DFT results

Crystal  Symmetry  Case  Functional  Work function [eV]
HfTiSiGe (010)  Pm  12.9 Å film  DFT (PBEsol)  3.85
Pt2NiCuAl5  P3m1  (11-20) surface, 8.1 Å film  DFT (PBE)  4.32
Ag  -  (0001)-cut slab, about 7 Å thick  DFT (PBE)  4.53
Heusler Co2MnSi (110)  Fm-3m  3.9 Å film  DFT (PBEsol)  4.74
Ta2Si (101)  I4/mcm  7.8 Å film  DFT (PBEsol)  4.13
B27 TiSi (001)  -  9.9 Å film  DFT (PBEsol)  4.14
ZrB12 (001)  Fm-3m  7.4 Å film  DFT (PBEsol)  5.41
CsCl-type RuAl (110)  -  8.4 Å film  DFT (r2SCAN)  4.70